scalar-relativistic LDA run on isolated Ti⁰–V⁰ atom pair, ΔE = E_pair − ΣE_atom, lowest electronic state identified (remark: not checked against measurements) finished: interatomic potential at 0.2 Å = 9560.2 eV, interatomic potential at 0.25 Å = 5958.8 eV, interatomic potential at 0.3 Å = 3857.4 eV, interatomic potential at 0.35 Å = 2578.7 eV, interatomic potential at 0.4 Å = 1790.0 eV, interatomic potential at 0.45 Å = 1290.3 eV
scalar-relativistic PBE0 run on isolated Na⁰–Hf⁰ atom pair, ΔE = E_pair − ΣE_atom, lowest electronic state identified (remark: not checked against measurements; lacks spin-orbit coupling, which matters here) finished: interatomic potential at 0.9 Å = 138.8 eV, interatomic potential at 1 Å = 91.88 eV, interatomic potential at 1.1 Å = 61.81 eV, interatomic potential at 1.2 Å = 41.79 eV, interatomic potential at 1.3 Å = 28.30 eV, interatomic potential at 1.4 Å = 19.31 eV
scalar-relativistic LDA run on isolated Mg⁰–Pb⁰ atom pair, ΔE = E_pair − ΣE_atom, lowest electronic state identified (remark: not checked against measurements; lacks spin-orbit coupling, which matters here) finished: interatomic potential at 1.6 Å = 11.39 eV, interatomic potential at 1.8 Å = 4.887 eV, interatomic potential at 2 Å = 1.552 eV, interatomic potential at 2.2 Å = -0.133 eV, interatomic potential at 2.4 Å = -0.920 eV, interatomic potential at 2.6 Å = -1.215 eV
scalar-relativistic LDA run on an isolated pair of neutral Zn and Kr atoms, lowest electronic state found, relative to the separate atoms (remark: not checked against measurements) finished: interatomic potential at 3.25 Å = -0.036 eV, interatomic potential at 3.5 Å = -0.051 eV
scalar-relativistic PBE0 run on isolated Cr⁰–Zr⁰ atom pair, ΔE = E_pair − ΣE_atom, lowest electronic state identified (remark: not checked against measurements) finished: interatomic potential at 2 Å = -0.749 eV
scalar-relativistic CCSD(T) run on isolated Cr⁰–Ge⁰ atom pair, ΔE = E_pair − ΣE_atom, lowest electronic state identified (remark: not checked against measurements) finished: interatomic potential at 0.6 Å = 679.6 eV, interatomic potential at 0.7 Å = 404.7 eV, interatomic potential at 0.8 Å = 253.2 eV, interatomic potential at 0.9 Å = 159.7 eV, interatomic potential at 1 Å = 100.8 eV, interatomic potential at 1.1 Å = 64.09 eV
scalar-relativistic ωB97M-V run on isolated Sb⁰–Hg⁰ atom pair, ΔE = E_pair − ΣE_atom, lowest electronic state identified (remark: not checked against measurements) finished: interatomic potential at 1.5 Å = 40.27 eV, interatomic potential at 1.6 Å = 26.41 eV, interatomic potential at 1.8 Å = 11.30 eV, interatomic potential at 2 Å = 4.728 eV, interatomic potential at 2.2 Å = 1.948 eV, interatomic potential at 2.4 Å = 0.878 eV
scalar-relativistic PBE0 run on an isolated pair of neutral Co and Tl atoms, lowest electronic state found, relative to the separate atoms (remark: not checked against measurements) finished: interatomic potential at 0.35 Å = 7766.2 eV, interatomic potential at 0.4 Å = 5294.0 eV, interatomic potential at 0.45 Å = 3737.6 eV, interatomic potential at 0.5 Å = 2699.7 eV, interatomic potential at 0.6 Å = 1439.1 eV, interatomic potential at 0.7 Å = 797.2 eV